O vacancy with 2 H atoms added near the interface between orthorhombic Hf0.5Zr0.5O2(100) and amorphous SiO2, 1.9 Å into the amorphous SiO2 from interface 1 by HSE06 (remark: one site in one model; not checked against measurements) → binding energy (positive if bound) relative to 2 separate atoms of interstitial H 2.8 Å into the amorphous SiO2 (Fermi level at the CBM of orthorhombic Hf0.5Zr0.5O2) 0.05 eV